We ran DFT (LDA) on tsumoite (bismuth monotelluride) and found that its net spin moment is 0.00 μB per atom.
We ran DFT (r2SCAN) on Ti6N5 in C2/m and found that its net spin moment is 0.00 μB per atom.
When Nb3Mo5 in P4/mmm is calculated with DFT (r2SCAN), the net spin moment is 0.00 μB per atom.
We ran DFT (r2SCAN) on pyrochlore yttrium hafnate and found that its net spin moment is 0.00 μB per atom.
We ran DFT (r2SCAN) on Zr2CuAl5 in Pbam and found that its net spin moment is 0.00 μB per atom.
When zinc carbodiimide in I-42d is calculated with DFT (r2SCAN), the net spin moment is 0.00 μB per atom.
When Y2FeC2 in C2/m is calculated with DFT (r2SCAN), the net spin moment is 0.00 μB per atom.
We ran DFT (r2SCAN) on Zn8TeSe7 in P-4m2 and found that its net spin moment is 0.00 μB per atom.